- monoclinic Al2Ga3AsP3Sb [C2]: MACE-MPA-0+D3(BJ) (machine-learned potential) modulus of rigidity (Hill average) 37.35 GPa, E_Hill 97.23 GPa, maximum zone-centre phonon frequency ω_max of the modelled cell 425.3 cm-1, energy relative to the composition-weighted average of Ga3Al2P4Sb and Ga3Al2As4Sb in their Imm2 forms 2.172 meV atom⁻¹, Poisson's ratio (Voigt–Reuss–Hill average) 0.302, calculated Vickers hardness (empirical relation) 5.640 GPa
- rhombohedral Co2Ca3O6 [R-3c], Mn_Co (site 1 of 2), on 1 of 8 sublattice sites: r2SCAN+rVV10 total spin magnetic moment of the cell 14 μB, highest spin moment of any atom 2.820 μB
- hexagonal GaMg2(10-10) surface [P-62m], t_film = 4.7 Å: vdW-DF2 electronic density of states near the Fermi level (within about 0.2 eV) 0.560 states/eV per atom
- hexagonal molybdenum dinitride [P-6m2]: HSE06 calculated maximum bandgap in the neighbourhood of the Fermi energy 1.260 eV, calculated highest occupied to lowest unoccupied eigenvalue gap 1.260 eV